First-principles data

According to r2SCAN+rVV10, a free-standing (110) slab of monoclinic (P21/c) Hf0.5Zr0.5O2 with 8 cation layers (Hf and Zr in alternate planes, with 1 × (O added as a peroxide) on each face per 38 Å² cell) (remark: not checked against measurements) has a mean cation Bader charge in cation layer 7 (counted from the face with the higher vacuum level) of 2.66 e and a mean cation Bader charge in cation layer 8 (counted from the face with the higher vacuum level) of 2.61 e.